First-principles data

formula & symmetry & case & method & remark & ²⁹Si Fermi contact term [MHz] & b(²⁹Si) (A∥ = a + 2b) [MHz] \\
\hline
diamond cubic silicon & Fd$\bar{3}$m & substitutional Au dopant adjacent to a substitutional Al dopant, charge 0, spin 1, about C3v symmetry, nucleus: Si with 4 Si at 2.35 to 2.36 Å, 5.94 Å from the atom with the most spin, mean of 6 alike & PBEsol on HSE06 geometries & the ground state is unsure; the isotropic part lacks core polarization & -7.97 & -2.03 \\